Calculated properties

PBE run on TiTaNbN3 (space group P3m1, no. 156) finished: formation energy = -1.22 eV/atom
PET-OMAD-S (machine-learned potential) run on Ag9Sn5 (space group P3m1, no. 156) finished: formation energy = 0.09 eV/atom
LDA run on YTaSe4 (space group P-6m2) (remark: doubtful: it includes the strain energy of another functional's geometry) finished: formation energy = -0.89 eV/atom
PBE run on Mg2In2O5 (space group P63/mmc, no. 194) finished: formation energy = -1.99 eV/atom